Task: estimate the DFT (r2SCAN) result for GaPd₂ in Pnma, no. 62.
Answer: Im ε_inter at ħω = 3 eV 10 and Im ε_inter at ħω = 5 eV 6.3

Task: estimate the r2SCAN+rVV10 result for Zn₂Ag₂RbBr₇ in R32, no. 155.
Answer: Rb 4p electron count per atom (filled states) 6.0, VBM-referenced center of mass of the occupied Rb 4p partial DOS -9.72 eV, Ag 4d electron count per atom (filled states) 9.9, VBM-referenced center of mass of the occupied Ag 4d partial DOS -1.90 eV, Zn 3d electron count per atom (filled states) 10 and VBM-referenced center of mass of the occupied Zn 3d partial DOS -5.81 eV

Task: estimate the r2SCAN+U result for PtNiO₂ in R3̄m, no. 166.
Answer: Ni 3d electron count per atom (filled states) 8.1, normalized first moment of the occupied Ni 3d projected density of states about E_F -3.40 eV, Pt 5d electron count per atom (filled states) 8.4, normalized first moment of the occupied Pt 5d projected density of states about E_F -3.11 eV, O 2p electron count per atom (filled states) 5.0 and normalized first moment of the occupied O 2p projected density of states about E_F -4.62 eV

Q: What does r2SCAN+U give for WCrF₆ in R3̄, no. 148?
A: The V_zz at the Cr nucleus is -0.37 ×10²¹ V/m², the asymmetry parameter of the electric field gradient at Cr is 0.00, the absolute value of eQV_zz/h at the chromium nucleus is 1.36 MHz, the highest ν_NQR(Cr) is 0.680 MHz, the V_zz at the W nucleus is -2.22 ×10²¹ V/m² and the asymmetry parameter of the electric field gradient at W is 0.00.

Task: estimate the r2SCAN+rVV10 result for Na₂AsI₅ in Cm, no. 8.
Answer: heat of formation -0.7 eV atom⁻¹

Task: estimate the DFT (r2SCAN) result for PtRhLaCa in Amm2, no. 38.
Answer: stiffness matrix element C44 26.6 GPa, stiffness matrix element C55 32.6 GPa and stiffness matrix element C66 28.4 GPa

Task: estimate the DFT (r2SCAN) result for ZrSr₂O₂S₂ in I4/mmm, no. 139.
Answer: heat of formation -2.9 eV atom⁻¹

Q: What does DFT (r2SCAN) give for LaCoPdGe2 in I-4m2?
A: The net magnetic moment μ is 0.0 Bohr magnetons per atom.

Q: What does DFT (r2SCAN) give for elpasolite EuNaCs₂F₆?
A: The atomic volume is 19 Å³ per atom.

Task: estimate the r2SCAN+rVV10 result for LaSiBi in Cmcm, no. 63.
Answer: NN Si–Si separation 2.41 Å, distance between the nearest silicon and bismuth atoms 2.67 Å and distance between the nearest lanthanum and silicon atoms 3.17 Å

Task: estimate the DFT (r2SCAN) result for Al₄W₃Ge₂ in C2, no. 5.
Answer: bulk modulus 183 GPa

Task: estimate the DFT (r2SCAN) result for CeNi2 in Fd-3m.
Answer: bulk modulus 134 GPa

Q: What does DFT (r2SCAN) give for V₂TaP in Cmcm, no. 63?
A: The ω_p is 3.46 eV, the RMS Fermi velocity is 3.61 ×10⁵ m/s, the ρλ is 15.6 ×10⁻¹⁶ Ω m², the minimum plasma energy ħω_p is 3.39 eV, the ω_p,max is 3.53 eV and the ρ × λ (best axis) is 15.0 ×10⁻¹⁶ Ω m².

Q: What does r2SCAN+rVV10 give for Fr6ICl5 in C2/m?
A: The atomic volume is 47 Å³ per atom.

Q: What does r2SCAN+rVV10 give for SnAg₃Te₂ in C2/m, no. 12?
A: The distance between the nearest silver and tellurium atoms is 2.73 Å and the distance between the nearest silver and tin atoms is 2.74 Å.

Task: estimate the DFT (r2SCAN) result for Ti3RhIr2Ga3 in P-62m.
Answer: σ_abs/V for a small spherical nanoparticle in water at λ = 400–700 nm 10 μm²/μm³ and σ_abs/V for a small spherical nanoparticle in water at λ = 700–1350 nm 2.1 μm²/μm³

Task: estimate the DFT (r2SCAN) result for PaCe₄O₁₀ in I4/m, no. 87.
Answer: net magnetic moment μ 0.1 Bohr magnetons per atom

Task: estimate the r2SCAN+rVV10 result for Rb2UNp2Te6 in C2/m.
Answer: distance between the nearest uranium and tellurium atoms 3.08 Å, distance between the nearest neptunium and tellurium atoms 3.13 Å and distance between the nearest rubidium and tellurium atoms 3.64 Å

Task: estimate the DFT (r2SCAN) result for SnNi₁₂Ti₃ in P4/mmm, no. 123.
Answer: spectral reflectance R(λ) at 450 nm 65 %, spectral reflectance R(λ) at 550 nm 64 %, spectral reflectance R(λ) at 633 nm 67 % and spectral reflectance R(λ) at 650 nm 68 %

Q: What does r2SCAN+rVV10 give for BeCs₂I₅ in Cm, no. 8?
A: The ω_p is 2.26 eV, the RMS Fermi velocity is 11.1 ×10⁵ m/s, the ρλ is 107 ×10⁻¹⁶ Ω m², the minimum plasma energy ħω_p is 0.03 eV, the ω_p,max is 3.91 eV and the ρ × λ (best axis) is 35.6 ×10⁻¹⁶ Ω m².

Q: What does DFT (r2SCAN) give for Pd₂YSi₂ in I4/mmm, no. 139 (remark: metallic, and in good metals electrons carry most of the heat)?
A: The electronic thermal conductivity κ_e at 300 K estimated using the Wiedemann-Franz law is 52 W/m-K, the Pugh's ratio B/G is 2.38, the v_l is 5.62 km/s, the transverse sound velocity is 2.91 km/s, the Debye-averaged speed of sound is 3.26 km/s, the Debye temp. is 378 K and the κ_min is 0.96 W/m-K.

Q: What does r2SCAN+U give for Ti₂In₃FeO₁₀ in P2₁, no. 4?
A: The effective electron mass along c* is 0.34 m_0, the effective electron mass in the b direction is 0.44 m_0 and the conduction-band effective mass along a is 0.47 m_0.

Q: What does DFT (r2SCAN) give for Al₄PtBaGe₂ in R3̄m, no. 166?
A: The bare Drude plasma energy is 3.84 eV, the lowest bare plasma energy over all polarisations is 3.30 eV, the energy of the lowest plasmon mode is 13.01 eV, the total solar absorptance of an opaque surface is 52 %, the visible light transmittance of a 10 nm film is 28 % and the width of the photon-energy range with hyperbolic dispersion is 0.00 eV.

Task: estimate the DFT (r2SCAN) result for Be₂CdSe₃ in Fdd2, no. 43.
Answer: V_zz at the Cd nucleus 2.97 ×10²¹ V/m² and asymmetry parameter of the electric field gradient at Cd 0.03